r2SCAN gives hexagonal WHfN<sub>2</sub> (P-6m2, No. 187) a volume of 11 Å³/atom.